compound & theory & remark & static relative permittivity \\
\hline
amorphous Ge$_{44}$As$_{20}$Te$_{36}$ (at.%) & r²SCAN & a learned potential made the glass & 24.190 \\
amorphous (SiO$_{2}$)$_{0.93}$(P$_{2}$O$_{5}$)$_{0.07}$ & r²SCAN & a learned potential made the glass & 3.940 \\
amorphous (HfO$_{2}$)$_{0.734}$(Al$_{2}$O$_{3}$)$_{0.234}$(Y$_{2}$O$_{3}$)$_{0.032}$ & r²SCAN & a learned potential made the glass & 14.985 \\
amorphous Ge$_{33}$Te$_{6}$Se$_{61}$ (at.%) & r²SCAN & a learned potential made the glass & 9.139 \\
amorphous (Al$_{2}$O$_{3}$)$_{0.288}$(MgO)$_{0.329}$(HfO$_{2}$)$_{0.301}$(Y$_{2}$O$_{3}$)$_{0.082}$ & r²SCAN & a learned potential made the glass & 13.535 \\
amorphous Si79La21 oxynitride with 54% N & r²SCAN & a learned potential made the glass & 10.864 \\
amorphous Ga$_{2}$O$_{3}$–In$_{2}$O$_{3}$ (65 mol% Ga$_{2}$O$_{3}$, 35 mol% In$_{2}$O$_{3}$) & r²SCAN & a learned potential made the glass & 14.407 \\
amorphous (HfO$_{2}$)$_{0.494}$(Al$_{2}$O$_{3}$)$_{0.205}$(SiO$_{2}$)$_{0.301}$ & r²SCAN & a learned potential made the glass & 11.747 \\
amorphous Sb$_{48}$Se$_{52}$ (at.%) & r²SCAN & a learned potential made the glass & 28.279 \\
amorphous Zr$_{0.5}$Hf$_{0.35}$Al$_{0.15}$O$_{1.497}$N$_{0.285}$ & r²SCAN & a learned potential made the glass & 21.973 \\
amorphous As$_{28}$Se$_{21}$S$_{51}$ (at.%) & r²SCAN & a learned potential made the glass & 7.797 \\
amorphous Si$_{0.56}$Al$_{0.44}$O$_{0.764}$N$_{0.677}$ & r²SCAN & a learned potential made the glass & 7.742 \\